crystal & space group & case & functional & average outward movement of the atoms coordinating the defect site [Å] & max. displacement of host atoms [Å] \\
\hline
HfZrS₃Te & P3̄m1, No. 164 & S_{Hf}× center, supercell of 36 atoms & r2SCAN+D3(BJ) & -0.034 & 0.226 \\
Mg3Zr4 & P63/m & neutral Zr vacancy (next to 3 Mg and 9 Zr), 28-atom cell & r²SCAN & 0.004 & 0.112 \\